Computed values

A (010)-oriented surface of ordered Mg₀.₂₅Zn₀.₇₅O (Cm, monoclinic) was studied in r²SCAN, where its adsorption energy of the undissociated H₂ molecule with the r²SCAN meta-GGA equals -0.20 eV.

A (100)-oriented surface of ZrNbTe₄ (C2/m, monoclinic) was studied in r2SCAN+D4, where its work function φ equals 4.80 eV.

Tl2S5 (P212121) was studied in r2SCAN+rVV10, where its formation enthalpy equals -0.20 eV atom⁻¹.

Within r2SCAN+rVV10, Tb2PdGe2 (C2/m) is found to have a V/N of 20.6 Å3/atom.

Within r²SCAN, Y₃Te₄ (I4/mmm, tetragonal) is found to have a compression modulus of 52 GPa.

Cs3Sr2F7 (I4/mmm) was studied in PBEsol, at the ground state's structure, where its estimated depth of the Ce³⁺ 5d level below the conduction band edge equals 0.30 eV.

A (001)-oriented surface of Ti₂AlSi₃ (Amm2, orthorhombic) was studied in RPBE (remark: on the second side of (001), next to Si and Ti), where its RPBE activation energy for N₂* dissociation equals 1.80 eV, its E_a(N₂(g) dissociative adsorption, RPBE) equals 1.57 eV, its dissociative chemisorption energy of N₂ with fragments on neighbouring sites at the RPBE level equals -0.29 eV and its DFT-RPBE transition state energy for dissociative chemisorption of N₂ equals 1.571 eV.

Within r²SCAN, a (31-1)-oriented surface of TiNbSbO₆ (Cc, monoclinic) is found to have a surface formation energy of 0.87 J/m².

Within r²SCAN, a (12-32)-oriented surface of Y₂Zn₁₆In (R3m, rhombohedral) is found to have a surface formation energy of 1.19 J/m².

Sc3Bi2Te (P-3m1) was studied in r²SCAN, where its elastic shear modulus equals 38 GPa and its Young modulus equals 95 GPa.

Zr₅MnSb₂ (I4/mcm, tetragonal) was studied in r²SCAN, where its Wulff shape elongation equals 1.17, its flatness of the equilibrium crystal habit equals 1, its area fraction of the dominant facet family in the Wulff shape equals 27 %, its weighted surface energy of the Wulff shape equals 1.481 J/m², its energy of formation for a particle 5 nanometres in size equals -0.347 eV atom⁻¹ and its sphericity of the equilibrium crystal shape equals 0.96.

The (011) surface of AsN9 (P21/c) was studied in r2SCAN+rVV10, where its surface formation energy equals 0.14 J/m².

A (001)-oriented surface of Ti₆PdGaN₂ (Amm2, orthorhombic) (slab: large) was studied in r²SCAN, where its r²SCAN adsorption energy of OH equals -2.719 eV.

Within r²SCAN, Cs₃Sr₂Cl₇ (I4/mmm, tetragonal) is found to have a compression modulus of 19 GPa.

Within QSGW with the vertex, SnSe₃ (P2₁/m, monoclinic) is found to have a bandgap E_g (QSGW + vertex) of 0.41 eV and a vertex-corrected QSGW direct band gap of 0.42 eV.

LaO(O₂) (Cmcm, orthorhombic) was studied in r²SCAN, where its Wulff shape elongation equals 1.19, its flatness of the equilibrium crystal habit equals 2.375, its area fraction of the dominant facet family in the Wulff shape equals 47 %, its weighted surface energy of the Wulff shape equals 0.56 J/m², its energy of formation for a particle 5 nanometres in size equals -2.231 eV atom⁻¹ and its sphericity of the equilibrium crystal shape equals 0.78.

AgMnP2S6 (C2) was studied in r2SCAN+rVV10, where its V/N equals 20.6 Å3/atom.

Within r²SCAN, a (010)-oriented surface of Hf₂Ti₃Ge₄ (Pnma, orthorhombic) is found to have a work function φ of 4.90 eV.

A (041)-oriented surface of Er₂Co₂Sn (Cmmm, orthorhombic) was studied in r²SCAN, where its surface formation energy equals 1.26 J/m².

Within r²SCAN, Va_Ir⁰ in Sc₅Ir₃ (P6₃/mcm, hexagonal) (Ir-rich conditions) is found to have a formation energy of 2.51 eV.

ordered In₀.₂Al₀.₈Sb (Imm2, orthorhombic) was studied in r2SCAN+rVV10, where its V/N equals 30.2 Å3/atom.

A (001)-oriented surface of Cu₅Al₆ (Immm, orthorhombic) was studied in r²SCAN (remark: on (001), nearest to Al), where its dissociative adsorption barrier of gas-phase N₂ (r2SCAN) equals 1.84 eV and its energy of dissociatively adsorbed N₂ with adjacent fragments, using the r²SCAN functional equals 0.22 eV.

InNb₃O₉ (P2₁/c, monoclinic) was studied in r²SCAN, where its magnetic moment equals 0.00 μB/atom.

Cu₁₈Sc₁₇InO₃₆ (P-3m1, trigonal) was studied in r2SCANh, where its magnetic moment equals 0.00 μB/atom.